Task: estimate the HSE06 hybrid DFT result for AlAuZr (space group P6_3/mmc) (-1.5% uniaxial strain parallel to [11-20]).
Answer: theoretical bandgap energy 0.0 eV

Q: What does GGA-PBEsol give for CaSr2BaSe4 (space group Cmmm) (+1.5% (010) biaxial strain)?
A: The lowest optical phonon frequency at Γ (imaginary shown as negative) is 62.44 cm⁻¹, the direction-averaged optical dielectric constant is 5.521 and the isotropically averaged refractive index n(λ → ∞) is 2.350.